Simulation summary

Compound & Case & Functional & Remark & Result \\
\hline
bare W(110) surface & reaction C7H5O* + H2O → benzaldehyde + OH* at a full inhibitor layer of benzaldehyde (bound by benzaldehyde → C7H5O* + ½ H2; 2.0 per nm²), lateral cell area 1.48 nm², under 10 Pa of gas & transition-state theory on optB88-vdW//r²SCAN+rVV10 & r2SCAN+rVV10 missed its lab check on layers' densities and losses & log10(k_−1/s⁻¹) for the reverse step at 250 °C 1.6; Arrhenius activation energy for desorption of the gaseous product at 250 °C 4.08 eV; log10 of the desorption rate constant of the gaseous product in s⁻¹ at 250 °C -18.5; log10 of the reactive sticking probability at 250 °C -23.9 \\
NH2/NH-terminated amorphous Si3N4 (4.3 NH2/nm², 4.3 NH/nm²) & reaction N-H* + Ru(tmm)(CO)3 → N-Ru(CO)3(tmm·H)* (Ru(tmm)(CO)3 = tricarbonyl(trimethylenemethane)ruthenium), lateral cell area 1.16 nm², under 10 Pa of gas & transition-state theory on r²SCAN+rVV10 & this method missed its lab check on sticking probabilities; its edge-sharing tetrahedra may be unusually reactive; one patch of a glass that a learned potential made; the reference surface relaxed to a lower form; the saddle may be that of another motion; the slab has a lower form; with estimated vibrations & log10(k_−1/s⁻¹) for the reverse step at 250 °C 5.8 \\
bare C54-TiSi2(001) & reaction MoO2Cl2 → MoO2Cl* + Cl* at a full inhibitor layer of butanal (bound by butanal → C4H7O* + H*; 3.8 per nm²), less one molecule per cell,, 1.57 nm² cell, gas at 10 Pa & transition-state theory on r²SCAN+rVV10 & not checked against measurements; an unconfirmed saddle; other bonds change too; the inhibitors move aside, over an unknown barrier; the slab has a lower form; with estimated vibrations & log10(k_−1/s⁻¹) for the reverse step at 400 °C 2.0 \\
methyl-functionalized amorphous SiO2 (model of SiOCH) with 2.8 Si-CH3/nm² and 1.4 OH/nm² & reaction O-H* + SiH2(NEt2)2 → O-SiH2(NEt2)* + HNEt2 (SiH2(NEt2)2 = bis(diethylamino)silane) at a full inhibitor layer of (dimethylamino)trimethylsilane (bound by SiMe3(NMe2) + H* → SiC3H9* + C2H7N; 0.7 per nm²), lateral cell area 1.45 nm², under 10 Pa of gas & transition-state theory on HSE06-D3(BJ)//r²SCAN+rVV10 & not checked against measurements; a higher saddle may lie on the way; an unconfirmed saddle; one patch of a glass that a learned potential made; the by-product is still bonded; the slab may have a lower form; with estimated vibrations & log10(k_−1/s⁻¹) for the reverse step at 250 °C 3.8 \\
amorphous Al2O3 with 7.2 OH per nm² & reaction O-[C3H9Si]* + Mo(NtBu)2(NMe2)2 → O-Mo(NtBu)2(NMe2)* + [C3H9Si]NMe2 (Mo(NtBu)2(NMe2)2 = bis(tert-butylimido)bis(dimethylamido)molybdenum) at a full inhibitor layer of (dimethylamino)trimethylsilane (bound by SiMe3(NMe2) + H* → SiC3H9* + C2H7N; 2.7 per nm²), 1.11 nm² cell, gas at 10 Pa & transition-state theory on ωB97M-V//r²SCAN+rVV10 & not checked against measurements; one patch of a glass that a learned potential made; the slab has a lower form; with estimated vibrations & log10(k_−1/s⁻¹) for the reverse step at 250 °C 3.3; log10 of the reactive sticking probability at 250 °C -20.9 \\
bare TiN(100) & reaction [C4H10O3P]* + Mo(cht)(CO)3 → [C4H10O3P]Mo(cht)(CO)2* + CO (Mo(cht)(CO)3 = tricarbonyl(cycloheptatriene)molybdenum) at a full inhibitor layer of butylphosphonic acid (bound by BuPO3H2 → PC4H10O3* + ½ H2; 5.6 per nm²), less one molecule per cell,, 1.78 nm² cell, gas at 10 Pa & transition-state theory on optB88-vdW//r²SCAN+rVV10 & not checked against measurements; a higher saddle may lie on the way; a spectator ligand has slipped on or left its metal; with estimated vibrations & log10(k_−1/s⁻¹) for the reverse step at 250 °C 9.3; log10 of the reactive sticking probability at 250 °C -34.1 \\
amorphous WO3 with 4.1 OH/nm² (model of the native oxide on W) & reaction [C4H12NSi]H* + Hf(NMe2)4 → [C4H12NSi]Hf(NMe2)3* + HNMe2 (Hf(NMe2)4 = tetrakis(dimethylamido)hafnium) at a full inhibitor layer of bis(dimethylamino)dimethylsilane (bound by SiMe2(NMe2)2 + 2 H* → SiC4H13N* + C2H7N; 2.0 per nm²), lateral cell area 1.46 nm², under 10 Pa of gas & transition-state theory on optB88-vdW//r²SCAN+rVV10 & not checked against measurements; a structure isn't fully relaxed; from a constrained structure, not a true saddle; one patch of a glass that a learned potential made; other bonds change too; the reference layer relaxed to a lower form; with estimated vibrations & log10(k_−1/s⁻¹) for the reverse step at 250 °C -4.9; log10 of the reactive sticking probability at 250 °C -15.7 \\
bare Cu(111) surface & reaction Ta(NMe2)5 → C10H29N5Ta* + H* (by C-H scission; Ta(NMe2)5 = pentakis(dimethylamido)tantalum) at a full inhibitor layer of acetylacetone (enol) (bound by Hacac → C5H7O2* + ½ H2; 2.7 per nm²), lateral cell area 1.48 nm², under 10 Pa of gas & transition-state theory on rev-vdW-DF2//r²SCAN+rVV10 & not checked against measurements; a product has no bond to the surface, and might desorb; an unconfirmed saddle; the inhibitors move aside, over an unknown barrier; with estimated vibrations & log10(k_−1/s⁻¹) for the reverse step at 250 °C 6.1 \\
bare Mo(110) surface & reaction Mo(PhEt)2 → C16H19Mo* + H* (by C-H scission; Mo(PhEt)2 = bis(ethylbenzene)molybdenum) at a full inhibitor layer of trimethoxy(propyl)silane (bound by Si(nPr)(OMe)3 → SiC5H13O2* + CH2O* + ½ H2; 2.0 per nm²), less one molecule per cell,, lateral cell area 1.54 nm², under 10 Pa of gas & transition-state theory on r²SCAN+rVV10 & not checked against measurements; from a constrained structure, not a true saddle; with estimated vibrations & log10(k_−1/s⁻¹) for the reverse step at 250 °C 2.4; log10 of the reactive sticking probability at 250 °C 0.0 \\
bare Ru(0001) surface & reaction HfCp(NMe2)3 → C11H22HfN3* + H* (by C-H scission; HfCp(NMe2)3 = (cyclopentadienyl)tris(dimethylamido)hafnium) at a full inhibitor layer of pivalic acid (bound by tBuCOOH → C5H9O2* + ½ H2; 3.8 per nm²), lateral cell area 1.57 nm², under 10 Pa of gas & transition-state theory on optB88-vdW//r²SCAN+rVV10 & not checked against measurements; a product has no bond to the surface, and might desorb; with estimated vibrations & log10(k_−1/s⁻¹) for the reverse step at 250 °C 0.4 \\
amorphous HfO2 with 6.7 OH/nm² & reaction O-H* + Hf(OtBu)4 → O-Hf(OtBu)3* + tBuOH (Hf(OtBu)4 = tetrakis(tert-butoxo)hafnium) at a full inhibitor layer of butylphosphonic acid (bound by BuPO3H2 + OH* → PC4H10O3* + H2O; 3.3 per nm²), less one molecule per cell,, lateral cell area 1.19 nm², under 10 Pa of gas & transition-state theory on optB88-vdW//r²SCAN+rVV10 & not checked against measurements; a surface atom is drawn up, over an unknown barrier; an unconfirmed saddle; one patch of a glass that a learned potential made; with estimated vibrations & log10(k_−1/s⁻¹) for the reverse step at 250 °C 12.0; log10 of the reactive sticking probability at 250 °C -4.2 \\
disordered RuO2 layer on Ru(0001), with 3.8 OH per nm² (a model of ruthenium's native oxide) & reaction O-H* + WF6 → O-WF5* + HF, lateral cell area 1.57 nm², under 10 Pa of gas & transition-state theory on r²SCAN+rVV10 & this method missed its lab check on sticking probabilities; a lower path may exist; one patch of a glass that a learned potential made; other bonds change too; with estimated vibrations & log10(k_−1/s⁻¹) for the reverse step at 250 °C 11.1 \\